Calculations on Al1 C4 Nb6 Si1 (P-6m2) with r²SCAN yield a cell volume per atom of 13.2 Å3/atom.
With PBEsol, we obtain for Cu2 Ga1 In1 O4 (P2/m) (remark: without LO-TO splitting) an ω_max(Γ) of 679 cm-1.
Calculations on Au4 Bi1 Pb1 (F-43m) (+0.8% biaxial strain in the (001) plane) with PBE yield a calculated density of 14.89 g/cm3, an average nearest-neighbor distance of 3.020 angstrom, a min. Au–1NN distance of 2.863 angstrom, a distance from Au to its farthest first-shell neighbor of 2.895 angstrom and a lattice strain perpendicular to the (001) planes of -1.314 %.
With rSCAN, we obtain for TiN (Fm-3m) (on the lattice of HfN) a stiffness matrix element C44 of 141.9 GPa, a Poisson's ratio ν_H in the Hill approximation of 0.143, a speed of sound (longitudinal, polycrystalline) of 7.568 km s⁻¹, an aggregate shear-wave velocity V_S of 4.883 km s⁻¹ and a Debye temperature Θ_D from the average sound velocity of 708.0 K. In experiments on unstrained TiN (Fm-3m), the Poisson's ratio is 0.19 (polycrystal, 298 K), the longitudinal speed of sound is 9.4 km/s (Brillouin scattering), the transverse speed of sound is 5.72 km/s (Brillouin scattering) and the Debye temperature is 650 K. In experiments on unstrained TiN (cubic, Fm-3m), the C44 is 163 GPa.
With PET-MAD-S 1.6 (machine-learned potential), we obtain for N3 Nb1 Ta2 (Imm2) (remark: without LO-TO splitting) an ω_max(Γ) of 716 cm-1.
Calculations on VO (R-3m) with PBEsol+U yield a computed energy band gap of 2.50 eV.
With LDA, we obtain for CdSn3S2Se2 (R-3m) (-0.5% biaxial strain in the (0001) plane) a lattice strain perpendicular to the (0001) planes of 0.626 %.
Calculations on Cs1 O9 V1 W2 (Cccm) with PBE+U yield a magnetic moment per atom of 0.00 μB per atom.